First-principles data

[r2SCAN with HSE06 band edges] cubic Sc2O3 in Ia-3, Au on Sc's site, on the 24d site with 6 O neighbours at a mean 2.12 Å, with the pure elements as reservoirs (remark: not checked against measurements): defect formation enthalpy with the Fermi energy at midgap = 10.22 eV, favoured charge state with the Fermi energy at the middle of the band gap = 0.00 e
[r2SCAN+rVV10 with HSE06 band edges] indium antimonide, bismuth substituting for indium (Bi_In), with the pure elements as reservoirs (remark: an unsure finite-size correction; a lower state may be missing; not checked against measurements): defect formation enthalpy with the Fermi energy at midgap = 1.29 eV, favoured charge state with the Fermi energy at the middle of the band gap = 1 e
[hybrid DFT (HSE06)] galena (lead(II) sulfide) in Fm3̄m, gold substituting for lead (Au_Pb), with the pure elements as reservoirs (remark: not checked against measurements): defect formation enthalpy with the Fermi energy at midgap = 1.38 eV, favoured charge state with the Fermi energy at the middle of the band gap = -1 e, charge-state -1 formation energy (E_F at the VB maximum) = 1.78 eV
[hybrid DFT (HSE06)] luzonite Ga₀.₇₅Al₀.₂₅As, manganese substituting for aluminum (Mn_Al), an ordered alloy, with the pure elements as reservoirs (remark: a hybrid suits this metal reservoir poorly; not checked against measurements): defect formation enthalpy with the Fermi energy at midgap = 0.33 eV, favoured charge state with the Fermi energy at the middle of the band gap = -1 e, charge-state -1 formation energy (E_F at the VB maximum) = 1.16 eV
[hybrid DFT (HSE06)] orthorhombic tantalum(V) nitride in Cmcm, interstitial iron atom (Feᵢ), with the pure elements as reservoirs (remark: a lower state may be missing; a hybrid suits this metal reservoir poorly; not checked against measurements): defect formation enthalpy with the Fermi energy at midgap = -0.81 eV, favoured charge state with the Fermi energy at the middle of the band gap = 2 e, charge-state +4 formation energy (E_F at the VB maximum) = -3.81 eV, charge-state +3 formation energy (E_F at the VB maximum) = -3.56 eV, charge-state +2 formation energy (E_F at the VB maximum) = -3.09 eV, charge-state +1 formation energy (E_F at the VB maximum) = -1.26 eV
[hybrid DFT (HSE06)] cubic ordered Mg₀.₂₅Zn₀.₇₅Se in P4̄3m, gold substituting for zinc (Au_Zn), an ordered alloy, with the pure elements as reservoirs (remark: a lower state may be missing; not checked against measurements): defect formation enthalpy with the Fermi energy at midgap = 2.40 eV, favoured charge state with the Fermi energy at the middle of the band gap = -1 e, charge-state +1 formation energy (E_F at the VB maximum) = 2.69 eV, charge-state 0 formation energy (E_F at the VB maximum) = 2.83 eV, charge-state -1 formation energy (E_F at the VB maximum) = 3.72 eV
[rev-vdW-DF2 with HSE06 band edges] α-gallium(III) oxide in R3̄c, interstitial palladium atom (Pdᵢ), with the pure elements as reservoirs (remark: a lower state may be missing; not checked against measurements): defect formation enthalpy with the Fermi energy at midgap = 4.71 eV, favoured charge state with the Fermi energy at the middle of the band gap = 2 e
[r2SCAN+rVV10 with HSE06 band edges] cubic ordered AlSb₀.₇₅As₀.₂₅ in P4̄3m, interstitial lithium atom (Liᵢ), an ordered alloy, with the pure elements as reservoirs (remark: a lower state may be missing; not checked against measurements): defect formation enthalpy with the Fermi energy at midgap = -0.69 eV, favoured charge state with the Fermi energy at the middle of the band gap = 1 e